[DFT (PBEsol)] CaY₂SnC (P4/mmm, No. 123): bulk modulus = 76 GPa
[PET-OMAD-S (machine-learned potential)] MgCdZn2Te2S2 (P2): bulk modulus = 51 GPa
[PET-MAD-S 1.6+D3(BJ) (machine-learned potential)] ordered Ga₀.₈Al₀.₂As (R3m, No. 160): bulk modulus = 67 GPa
[DFT (PBEsol)] Y₆NbSe₁₂ (R3̄, No. 148): bulk modulus = 58 GPa
[DFT (PBEsol)] Th4SiGe3Se4 (C2/m): bulk modulus = 100 GPa
[DFT (PBEsol)] MoNiSi2 (P4/nmm): bulk modulus = 210 GPa
[DFT-LDA] CaHgBr2 (R-3m): bulk modulus = 16 GPa
[MACE-MPA-0 (machine-learned potential)] Co₄Ni₆CuAg (I4/mmm, No. 139): bulk modulus = 189 GPa